First-principles data

Al₅P₄As in I-4 by PET-OMat-S (machine-learned potential) => shear modulus (Hill average) 45.46 GPa, Young's modulus (Hill average) 114.6 GPa, elastic constant C11 131.2 GPa, elastic constant C12 49.06 GPa, elastic constant C13 58.63 GPa, elastic constant C33 121.4 GPa
CdHg₂Se₂Te in Cmc2₁ by Stillinger-Weber (force field) => shear modulus (Hill average) 19.77 GPa, Young's modulus (Hill average) 52.23 GPa, Poisson's ratio (Hill average) 0.321, longitudinal speed of sound in a polycrystal 3.181 km/s, transverse speed of sound in a polycrystal 1.633 km/s, elastic Debye temperature 175.6 K